{"formula": "gold iridium fluoride (AuIrF₆)", "sg": "P1̄, no. 2", "xc": "r2SCAN+rVV10 shifted to the HSE06 gap", "computed absorption onset relative to the band gap [eV]": 0.03, "threshold energy for direct absorption of 10 per micrometer [eV]": 1.84, "direct-transition absorption coefficient α(589 nm) [per μm]": 33, "limiting efficiency of a 0.5-micrometre-thick solar cell based on the direct absorption spectrum [%]": 26.3}
{"formula": "CaGe₂NbO₇", "sg": "C2, no. 5", "xc": "r2SCAN shifted to the HSE06 gap", "computed absorption onset relative to the band gap [eV]": 0.04, "threshold energy for direct absorption of 10 per micrometer [eV]": 2.25, "direct-transition absorption coefficient α(589 nm) [per μm]": 0.00, "limiting efficiency of a 0.5-micrometre-thick solar cell based on the direct absorption spectrum [%]": 11.7}
{"formula": "cesium neodymium bismuth telluride (Cs₃NdBi₂Te₆)", "sg": "C2/m, no. 12", "xc": "r2SCAN+rVV10 shifted to the HSE06 gap", "remark": "4f levels left out", "computed absorption onset relative to the band gap [eV]": 0.16, "threshold energy for direct absorption of 10 per micrometer [eV]": 2.53, "direct-transition absorption coefficient α(589 nm) [per μm]": 0.00, "limiting efficiency of a 0.5-micrometre-thick solar cell based on the direct absorption spectrum [%]": 12.3}
{"formula": "vanadium molybdenum oxide (VMoO₅)", "sg": "Cm, no. 8", "xc": "r2SCAN+U+rVV10 shifted to the HSE06 gap", "computed absorption onset relative to the band gap [eV]": 0.14, "threshold energy for direct absorption of 10 per micrometer [eV]": 1.73}
{"formula": "sodium strontium silver antimonide (Na₂SrAg₂Sb₂)", "sg": "R3̄m, no. 166", "xc": "r2SCAN+rVV10 shifted to the HSE06 gap", "computed absorption onset relative to the band gap [eV]": 0.31, "threshold energy for direct absorption of 10 per micrometer [eV]": 1.69, "direct-transition absorption coefficient α(589 nm) [per μm]": 15, "limiting efficiency of a 0.5-micrometre-thick solar cell based on the direct absorption spectrum [%]": 8.1}
{"formula": "sodium thallium silver fluoride (Na₂TlAgF₆)", "sg": "R3, no. 146", "xc": "r2SCAN shifted to the HSE06 gap", "computed absorption onset relative to the band gap [eV]": 0.30, "threshold energy for direct absorption of 10 per micrometer [eV]": 3.84, "direct-transition absorption coefficient α(589 nm) [per μm]": 0.00, "limiting efficiency of a 0.5-micrometre-thick solar cell based on the direct absorption spectrum [%]": 4.8}
{"formula": "rubidium molybdenum phosphide (Rb₆MoP₄)", "sg": "P6₃mc, no. 186", "xc": "r2SCAN+rVV10 shifted to the HSE06 gap", "computed absorption onset relative to the band gap [eV]": 0.40, "threshold energy for direct absorption of 10 per micrometer [eV]": 1.98, "direct-transition absorption coefficient α(589 nm) [per μm]": 29, "limiting efficiency of a 0.5-micrometre-thick solar cell based on the direct absorption spectrum [%]": 22.4}
{"formula": "Eu₃P₃N₇", "sg": "P2/c, no. 13", "xc": "r2SCAN shifted to the HSE06 gap", "computed absorption onset relative to the band gap [eV]": 0.16, "threshold energy for direct absorption of 10 per micrometer [eV]": 2.50, "direct-transition absorption coefficient α(589 nm) [per μm]": 0.00, "limiting efficiency of a 0.5-micrometre-thick solar cell based on the direct absorption spectrum [%]": 13.4}
{"formula": "cesium palladium antimonide (Cs₂PdSb₂)", "sg": "Cmcm, no. 63", "xc": "r2SCAN+rVV10 shifted to the HSE06 gap", "computed absorption onset relative to the band gap [eV]": 0.22, "threshold energy for direct absorption of 10 per micrometer [eV]": 1.66, "direct-transition absorption coefficient α(589 nm) [per μm]": 39, "limiting efficiency of a 0.5-micrometre-thick solar cell based on the direct absorption spectrum [%]": 26.0}
{"formula": "Pb2CoPoO6", "sg": "P-1", "xc": "r2SCAN+U shifted to the HSE06 gap", "computed absorption onset relative to the band gap [eV]": 0.30, "threshold energy for direct absorption of 10 per micrometer [eV]": 2.05, "direct-transition absorption coefficient α(589 nm) [per μm]": 13, "limiting efficiency of a 0.5-micrometre-thick solar cell based on the direct absorption spectrum [%]": 24.7}
{"formula": "ZnMnGe₂O₆", "sg": "C2/c, no. 15", "xc": "r2SCAN+U shifted to the HSE06 gap", "computed absorption onset relative to the band gap [eV]": 1.26, "threshold energy for direct absorption of 10 per micrometer [eV]": 5.30, "direct-transition absorption coefficient α(589 nm) [per μm]": 0.00, "limiting efficiency of a 0.5-micrometre-thick solar cell based on the direct absorption spectrum [%]": 1.2}
{"formula": "AuSO₄", "sg": "P1̄, no. 2", "xc": "r2SCAN+rVV10 shifted to the HSE06 gap", "computed absorption onset relative to the band gap [eV]": 0.01, "threshold energy for direct absorption of 10 per micrometer [eV]": 1.23, "limiting efficiency of a 0.5-micrometre-thick solar cell based on the direct absorption spectrum [%]": 26.6}
{"formula": "C14H6N4O7", "sg": "P21", "xc": "r2SCAN+rVV10 shifted to the HSE06 gap", "computed absorption onset relative to the band gap [eV]": 0.00, "threshold energy for direct absorption of 10 per micrometer [eV]": 3.41, "direct-transition absorption coefficient α(589 nm) [per μm]": 0.00, "limiting efficiency of a 0.5-micrometre-thick solar cell based on the direct absorption spectrum [%]": 11.4}
{"formula": "rubidium samarium holmium telluride (Rb₃SmHo₂Te₆)", "sg": "C2/m, no. 12", "xc": "r2SCAN+rVV10 shifted to the HSE06 gap", "remark": "4f levels left out", "computed absorption onset relative to the band gap [eV]": 0.92, "threshold energy for direct absorption of 10 per micrometer [eV]": 2.94, "direct-transition absorption coefficient α(589 nm) [per μm]": 0.00, "limiting efficiency of a 0.5-micrometre-thick solar cell based on the direct absorption spectrum [%]": 4.1}
{"formula": "zirconium sulfide (ZrS₂)", "sg": "P2₁/m, no. 11", "xc": "r2SCAN shifted to the HSE06 gap", "computed absorption onset relative to the band gap [eV]": 0.37, "threshold energy for direct absorption of 10 per micrometer [eV]": 2.43, "direct-transition absorption coefficient α(589 nm) [per μm]": 0.14, "limiting efficiency of a 0.5-micrometre-thick solar cell based on the direct absorption spectrum [%]": 15.3}
{"formula": "rubidium lead copper fluoride (RbPbCuF₆)", "sg": "Imma, no. 74", "xc": "r2SCAN shifted to the HSE06 gap", "computed absorption onset relative to the band gap [eV]": 0.55, "threshold energy for direct absorption of 10 per micrometer [eV]": 3.51, "direct-transition absorption coefficient α(589 nm) [per μm]": 1.1, "limiting efficiency of a 0.5-micrometre-thick solar cell based on the direct absorption spectrum [%]": 20.1}